{"formula": "As₂CaTi", "sg": "R3̄m", "case": "gap: HSE06", "xc": "an index that was given by hand", "remark": "with an index that was given by hand", "two-pitch best-focus delta of the mask [nm]": 8.8, "thickness for OD 3 at 193 nm [nm]": 58, "image contrast of the mask's dense lines [%]": 94.5, "193 nm refractive index (RI) of the film": 1.45, "k (film, λ = 193 nm)": 1.90}